{"compound": "MgZnO2", "space_group": "I-42d", "system": "+1% biaxial strain in the (100) plane", "method": "PBE+D3", "atomic volume [A^3/atom]": 12.2}
{"compound": "tin(II) sulfate", "system": "2D sheet", "method": "revPBE", "ionization energy [eV]": 7.88}
{"compound": "Sc4InN5", "space_group": "Immm", "system": "+1.2% [001] uniaxial strain", "method": "r2SCAN", "CBM effective mass [mₑ]": 0.34}
{"compound": "Al2SeS", "system": "sheet, +3% biaxial strain in its plane", "method": "PET-OMat-S (machine-learned potential)", "strain-induced change in total energy [meV/atom]": 14.87, "mean normal membrane stress (tension positive) [N/m]": 2.527}